DFT results

Formula & Symmetry & System & Functional & Remark & Result \\
\hline
HgZnTe2 & I-42d & (110) surface, 6.7 Å film & GGA-PBEsol & - & electron affinity 3.8 eV \\
Hf₃GeO₈ & I4̄2m & Sc on the Hf site (8-fold site), site fraction 1/12 & GGA-PBEsol & doubtful & ΔE_sub 2.7 eV \\